Simulation summary

[PBEsol on HSE06 geometries] h-boron nitride (P63/mmc), (N_B + B_N) complex, at the measured lattice, charge -1, spin 1/2, about C1 symmetry, nucleus: B with 3 N at 1.44 to 1.48 Å, 4.03 Å from the atom with the most spin (remark: this charge is never the stable one): isotropic ¹¹B hyperfine coupling constant = 4.18 MHz, dipolar hyperfine coupling T of ¹¹B (A∥ = a_iso + 2T) = 4.16 MHz, nuclear quadrupole coupling constant of ¹¹B = 2.96 MHz, net spin within the atom's Voronoi cell = 0.055 electrons